First-principles data

Q: What does optB88-vdW//rev-vdW-DF2 give for Co(CO)<sub>4</sub>/CoSi<sub>2</sub>(111) (Si termination, CH<sub>3</sub> precoverage 5.4 nm⁻²) (periodic surface cell of 1.12 square nanometres) (remark: the same calculation in rev-vdW-DF2 missed its lab check on clean surfaces; the surface itself rearranges)?
A: The adsorption energy E<sub>ads</sub> (negative = bound) is -2.06 eV and the change in adsorption energy relative to the clean surface (positive = weaker binding) is -0.25 eV.

Q: What does rev-vdW-DF2 give for SiH<sub>2</sub>Cl<sub>2</sub> adsorbed on silicon-terminated RhSi(011) with the MnP structure (lattice axes b < a < c) and a precoverage of 12.6 Si per nm² (periodic surface cell of 1.58 square nanometres) (remark: this method missed its lab check on clean surfaces; the search may have missed a lower arrangement of the layer)?
A: The adsorption energy E<sub>ads</sub> (negative = bound) is -0.42 eV.

Q: What does rev-vdW-DF2//r2SCAN+rVV10 give for SiH<sub>3</sub>(NiPr<sub>2</sub>) adsorption on fluorinated bixbyite Y<sub>2</sub>O<sub>3</sub>(111), bridging F coverage 3.1 nm⁻² (molecularly adsorbed at 0.52 per nm²) (remark: not checked against measurements)?
A: The adsorption energy (negative if bound) is -0.97 eV.

Q: What does r2SCAN+rVV10 give for CO adsorption on AlN(0001) with F coverage of three quarters relative to the top Al atoms (molecularly adsorbed at 1.00 per nm²) (remark: not checked against measurements; the slab has an unscreened polarization field; a bond of the surface opens)?
A: The adsorption energy (negative if bound) is -1.16 eV.

Task: estimate the RPBE//rev-vdW-DF2 result for N<sub>2</sub>O on Rh(111) with 3.0 preadsorbed CH<sub>2</sub>CHCH<sub>2</sub> per nm² (periodic surface cell of 1.01 square nanometres) (remark: the same calculation in rev-vdW-DF2 missed its lab check on clean surfaces).
Answer: adsorption energy E<sub>ads</sub> (negative = bound) 0.44 eV and change in adsorption energy relative to the clean surface (positive = weaker binding) 0.21 eV

Task: estimate the rev-vdW-DF2//r2SCAN+rVV10 result for HBr adsorbed on bare Ge(111), with adatoms and rest atoms (2×2) (coverage 0.60 per nm², intact) (remark: the same calculation in r2SCAN+rVV10 missed its lab check; at best metastable, as a reacted form is lower in r2SCAN+rVV10).
Answer: adsorption energy (negative if bound) -0.31 eV

Task: estimate the rev-vdW-DF2 result for MoO<sub>2</sub>Br<sub>2</sub> adsorbed on Br-precovered (7.4 nm⁻²) Si-terminated Mo<sub>3</sub>Si(110) (periodic surface cell of 1.35 square nanometres) (remark: this method missed its lab check on clean surfaces).
Answer: adsorption energy E<sub>ads</sub> (negative = bound) -0.36 eV

Q: What does rev-vdW-DF2//r2SCAN+rVV10 give for HfCp(NMe2)3 adsorbed on α-cristobalite SiO2(101) with 4.9 F per nm² (molecularly adsorbed at 0.61 per nm²) (remark: not checked against measurements)?
A: The adsorption energy (negative if bound) is -0.52 eV.